aqueous equilibrium [Ti(H2O)7]⁴⁺ + Cl⁻ ⇌ [TiCl(H2O)5]³⁺ + 2 H2O by PBE0-D3(BJ)/SMD//B3LYP-D4 with no outer waters (remark: the same calculation in ωB97M-V/SMD missed its lab check; the method's mean absolute error on like measurements is 8.8 log units) → log10 of the binding constant at 25 °C 18.5
the aqueous equilibrium [Fe(H2O)6]³⁺ + C2O4²⁻ ⇌ [Fe(C2O4)(H2O)4]⁺ + 2 H2O, ligand, in any protonation state: oxalate by r²SCAN-D4/SMD//B3LYP-D4 with no outer waters (remark: the same calculation in ωB97M-V/SMD missed its lab check; the method's mean absolute error on like measurements is 8.8 log units) → log10 of the binding constant at 25 °C 28.5